Calculated properties

Within G0W0@ωB97X-D3(BJ)//ωB97X-D3(BJ), gaseous SiF3(NEt2) (name: (diethylamino)trifluorosilane) is found to have an electron binding energy of occupied level 7, numbered downward from the highest with degenerate levels taken together of 15.0 eV, an electron binding energy of occupied level 8, numbered downward from the highest with degenerate levels taken together of 15.1 eV, an electron binding energy of occupied level 9, numbered downward from the highest with degenerate levels taken together of 15.3 eV, an electron binding energy of occupied level 10, numbered downward from the highest with degenerate levels taken together of 15.6 eV, an electron binding energy of occupied level 11, numbered downward from the highest with degenerate levels taken together of 15.7 eV and an electron binding energy of occupied level 12, numbered downward from the highest with degenerate levels taken together of 16.4 eV.

gaseous MoSCl (name: chlorosulfidomolybdenum) was studied in G0W0@ωB97X-D3(BJ)//ωB97X-D3(BJ) (remark: not checked against measurements), where its electron binding energy of occupied level 7, numbered downward from the highest with degenerate levels taken together equals 11.1 eV, its electron binding energy of occupied level 8, numbered downward from the highest with degenerate levels taken together equals 11.3 eV, its electron binding energy of occupied level 9, numbered downward from the highest with degenerate levels taken together equals 12.1 eV, its electron binding energy of occupied level 10, numbered downward from the highest with degenerate levels taken together equals 12.4 eV, its electron binding energy of occupied level 11, numbered downward from the highest with degenerate levels taken together equals 13.2 eV and its electron binding energy of occupied level 12, numbered downward from the highest with degenerate levels taken together equals 13.5 eV.

gaseous SeF2 (name: selenium difluoride) was studied in G0W0@ωB97X-D3(BJ)//ωB97X-D3(BJ), where its electron binding energy of occupied level 7, numbered downward from the highest with degenerate levels taken together equals 17.9 eV.

gaseous Ge(OEt)2 (name: diethoxogermanium) was studied in G0W0@ωB97X-D3(BJ)//ωB97X-D3(BJ), where its electron binding energy of occupied level 7, numbered downward from the highest with degenerate levels taken together equals 14.0 eV, its electron binding energy of occupied level 8, numbered downward from the highest with degenerate levels taken together equals 14.2 eV, its electron binding energy of occupied level 9, numbered downward from the highest with degenerate levels taken together equals 14.6 eV, its electron binding energy of occupied level 10, numbered downward from the highest with degenerate levels taken together equals 15.6 eV, its electron binding energy of occupied level 11, numbered downward from the highest with degenerate levels taken together equals 15.8 eV and its electron binding energy of occupied level 12, numbered downward from the highest with degenerate levels taken together equals 16.3 eV.

Within G0W0@ωB97X-D3(BJ)//ωB97X-D3(BJ), gaseous GaMe(OEt) (name: ethoxo(methyl)gallium) (remark: not checked against measurements) is found to have an electron binding energy of occupied level 7, numbered downward from the highest with degenerate levels taken together of 13.5 eV, an electron binding energy of occupied level 8, numbered downward from the highest with degenerate levels taken together of 14.1 eV, an electron binding energy of occupied level 9, numbered downward from the highest with degenerate levels taken together of 14.3 eV, an electron binding energy of occupied level 10, numbered downward from the highest with degenerate levels taken together of 15.5 eV, an electron binding energy of occupied level 11, numbered downward from the highest with degenerate levels taken together of 16.1 eV and an electron binding energy of occupied level 12, numbered downward from the highest with degenerate levels taken together of 20.0 eV.

Within G0W0@ωB97X-D3(BJ)//ωB97X-D3(BJ), gaseous SO2Br2 (name: dibromodioxosulfur) is found to have an electron binding energy of occupied level 7, numbered downward from the highest with degenerate levels taken together of 16.8 eV, an electron binding energy of occupied level 8, numbered downward from the highest with degenerate levels taken together of 17.5 eV and an electron binding energy of occupied level 9, numbered downward from the highest with degenerate levels taken together of 17.9 eV.

Within G0W0@ωB97X-D3(BJ)//ωB97X-D3(BJ), gaseous ZrCl(NH2)2 (name: diamidochlorozirconium) (remark: not checked against measurements) is found to have an electron binding energy of occupied level 7, numbered downward from the highest with degenerate levels taken together of 13.5 eV, an electron binding energy of occupied level 8, numbered downward from the highest with degenerate levels taken together of 16.4 eV, an electron binding energy of occupied level 9, numbered downward from the highest with degenerate levels taken together of 23.8 eV, an electron binding energy of occupied level 10, numbered downward from the highest with degenerate levels taken together of 25.9 eV, an electron binding energy of occupied level 11, numbered downward from the highest with degenerate levels taken together of 36.5 eV and an electron binding energy of occupied level 12, numbered downward from the highest with degenerate levels taken together of 37.0 eV.

gaseous SiH2(NEt2)2 (name: bis(diethylamino)silane (BDEAS)) was studied in G0W0@ωB97X-D3(BJ)//ωB97X-D3(BJ), where its electron binding energy of occupied level 7, numbered downward from the highest with degenerate levels taken together equals 13.2 eV, its electron binding energy of occupied level 8, numbered downward from the highest with degenerate levels taken together equals 14.1 eV, its electron binding energy of occupied level 9, numbered downward from the highest with degenerate levels taken together equals 14.1 eV, its electron binding energy of occupied level 10, numbered downward from the highest with degenerate levels taken together equals 14.4 eV, its electron binding energy of occupied level 11, numbered downward from the highest with degenerate levels taken together equals 14.7 eV and its electron binding energy of occupied level 12, numbered downward from the highest with degenerate levels taken together equals 15.4 eV.

gaseous SiN (name: silicon mononitride) was studied in G0W0@ωB97X-D3(BJ)//ωB97X-D3(BJ) (remark: not checked against measurements), where its electron binding energy of occupied level 7, numbered downward from the highest with degenerate levels taken together equals 24.8 eV.

Within G0W0@ωB97X-D3(BJ)//ωB97X-D3(BJ), gaseous MoOF4 (name: tetrafluorooxomolybdenum) (remark: not checked against measurements) is found to have an electron binding energy of occupied level 7, numbered downward from the highest with degenerate levels taken together of 18.0 eV, an electron binding energy of occupied level 8, numbered downward from the highest with degenerate levels taken together of 18.1 eV, an electron binding energy of occupied level 9, numbered downward from the highest with degenerate levels taken together of 18.7 eV, an electron binding energy of occupied level 10, numbered downward from the highest with degenerate levels taken together of 30.7 eV, an electron binding energy of occupied level 11, numbered downward from the highest with degenerate levels taken together of 36.9 eV and an electron binding energy of occupied level 12, numbered downward from the highest with degenerate levels taken together of 37.4 eV.

Within G0W0@ωB97X-D3(BJ)//ωB97X-D3(BJ), gaseous La(OH)(OEt)2 (name: diethoxo(hydroxo)lanthanum) (remark: not checked against measurements) is found to have an electron binding energy of occupied level 7, numbered downward from the highest with degenerate levels taken together of 14.6 eV, an electron binding energy of occupied level 8, numbered downward from the highest with degenerate levels taken together of 14.7 eV, an electron binding energy of occupied level 9, numbered downward from the highest with degenerate levels taken together of 15.0 eV, an electron binding energy of occupied level 10, numbered downward from the highest with degenerate levels taken together of 15.5 eV, an electron binding energy of occupied level 11, numbered downward from the highest with degenerate levels taken together of 19.4 eV and an electron binding energy of occupied level 12, numbered downward from the highest with degenerate levels taken together of 23.0 eV.

gaseous Ti(CF3)4 (name: tetrakis(trifluoromethyl)titanium) was studied in G0W0@ωB97X-D3(BJ)//ωB97X-D3(BJ) (remark: not checked against measurements), where its electron binding energy of occupied level 7, numbered downward from the highest with degenerate levels taken together equals 20.1 eV, its electron binding energy of occupied level 8, numbered downward from the highest with degenerate levels taken together equals 20.5 eV, its electron binding energy of occupied level 9, numbered downward from the highest with degenerate levels taken together equals 23.7 eV and its electron binding energy of occupied level 10, numbered downward from the highest with degenerate levels taken together equals 38.5 eV.

gaseous MnMe(CO)2 (name: dicarbonyl(methyl)manganese) was studied in G0W0@ωB97X-D3(BJ)//ωB97X-D3(BJ) (remark: not checked against measurements), where its electron binding energy of occupied level 7, numbered downward from the highest with degenerate levels taken together equals 12.8 eV, its electron binding energy of occupied level 8, numbered downward from the highest with degenerate levels taken together equals 12.9 eV, its electron binding energy of occupied level 9, numbered downward from the highest with degenerate levels taken together equals 12.9 eV, its electron binding energy of occupied level 10, numbered downward from the highest with degenerate levels taken together equals 14.8 eV, its electron binding energy of occupied level 11, numbered downward from the highest with degenerate levels taken together equals 15.2 eV and its electron binding energy of occupied level 12, numbered downward from the highest with degenerate levels taken together equals 15.9 eV.

gaseous Nb(SiMe3)Cl4 (name: tetrachloro(trimethylsilyl)niobium) was studied in G0W0@ωB97X-D3(BJ)//ωB97X-D3(BJ) (remark: not checked against measurements), where its electron binding energy of occupied level 7, numbered downward from the highest with degenerate levels taken together equals 12.5 eV, its electron binding energy of occupied level 8, numbered downward from the highest with degenerate levels taken together equals 12.8 eV, its electron binding energy of occupied level 9, numbered downward from the highest with degenerate levels taken together equals 13.2 eV, its electron binding energy of occupied level 10, numbered downward from the highest with degenerate levels taken together equals 13.5 eV, its electron binding energy of occupied level 11, numbered downward from the highest with degenerate levels taken together equals 13.9 eV and its electron binding energy of occupied level 12, numbered downward from the highest with degenerate levels taken together equals 14.0 eV.

Within G0W0@ωB97X-D3(BJ)//ωB97X-D3(BJ), gaseous NiCl2(SMe2) (name: dichloro(dimethyl sulfide)nickel) (remark: not checked against measurements) is found to have an electron binding energy of occupied level 7, numbered downward from the highest with degenerate levels taken together of 11.2 eV, an electron binding energy of occupied level 8, numbered downward from the highest with degenerate levels taken together of 11.3 eV, an electron binding energy of occupied level 9, numbered downward from the highest with degenerate levels taken together of 11.4 eV, an electron binding energy of occupied level 10, numbered downward from the highest with degenerate levels taken together of 11.5 eV, an electron binding energy of occupied level 11, numbered downward from the highest with degenerate levels taken together of 11.7 eV and an electron binding energy of occupied level 12, numbered downward from the highest with degenerate levels taken together of 11.8 eV.

gaseous Ru(allyl)I(CO)2 (name: (allyl)dicarbonyliodoruthenium) was studied in G0W0@ωB97X-D3(BJ)//ωB97X-D3(BJ) (remark: not checked against measurements), where its electron binding energy of occupied level 7, numbered downward from the highest with degenerate levels taken together equals 12.3 eV, its electron binding energy of occupied level 8, numbered downward from the highest with degenerate levels taken together equals 14.2 eV, its electron binding energy of occupied level 9, numbered downward from the highest with degenerate levels taken together equals 15.5 eV, its electron binding energy of occupied level 10, numbered downward from the highest with degenerate levels taken together equals 16.0 eV, its electron binding energy of occupied level 11, numbered downward from the highest with degenerate levels taken together equals 16.2 eV and its electron binding energy of occupied level 12, numbered downward from the highest with degenerate levels taken together equals 16.6 eV.